With rev-vdW-DF2, we obtain for the reaction TaI5* + Si* → TaI4* + SiI* on Si-terminated TaSi2(10-12) precovered with 11.8 Si per nm² (1.53 nm² cell) (remark: the barrier may be too high, as the path starts above the reactants' lowest state; the surface itself rearranges) a Ta-I distance in the transition state (breaking bond) of 3.15 Å, a I-Si distance in the transition state (forming bond) of 2.83 Å, a magnitude of the transition state's imaginary frequency (rigid slab) of 18 cm-1, a net Bader charge on the adsorbate in the transition state of -0.10 e and a zero-point correction to the forward barrier of -0.01 eV.